Crystal	Space group	Case	Theory	Remark	Result
Co$_{2}$Pt$_{5}$Ni$_{3}$ (100) surface	No. 12	12.2 Å film	r²SCAN	-	surface energy per unit area 2.30 J/m^2
Ta$_{5}$Mo	No. 12	substitutional Hf on the Ta site (HfTa) (site 3 of 3), 1 in 20	r²SCAN	-	substitution energy E$_{sub}$ 0.39 eV
Ti4N3	Cmmm	W substituting for Ti (5-fold site), 1 in 16	r²SCAN	-	substitution energy E$_{sub}$ 3.04 eV
Ca2Rh3Zn	R-3m	neutral Rh-on-Zn antisite, 24-atom cell	HSE12s	-	DOS within ~0.4 eV of E$_{F}$ 0.421 states/eV per atom
ThNAt	No. 129	-	rVV10	-	min. optical phonon freq. at Γ (imag. as negative) 44.45 cm^-1
PbSnSSe	No. 10	substitutional Ga on the Pb site (GaPb) (next to 4 S and 2 Se), 1 in 8	BLYP	doubtful: it includes the strain energy of another functional's geometry	substitution energy E$_{sub}$ 0.54 eV
Ru9Ir7	P3m1	Ag substituting for Ru (site 1 of 9), 11.1% Ag	HSE06	-	DOS within ~0.4 eV of E$_{F}$ 0.713 states/eV per atom
Co2CuSrF8(010) surface	Cmmm	t_film = 7.2 Å	r2SCAN+rVV10	-	E$_{vac}$ − E$_{VBM}$ 5.69 eV